crystal & symmetry & system & method & density of states within about 0.2 eV of the Fermi level [states/eV per atom] \\
\hline
Nb$_{4}$ZnSi & P4/mcc & (101) slab, 5.9 Å slab & HSE12 & 0.450 \\
Ta$_{2}$AgF$_{12}$ & P$\bar{1}$ & two-dimensional crystal, layer count 1 & rVV10 & 0.375 \\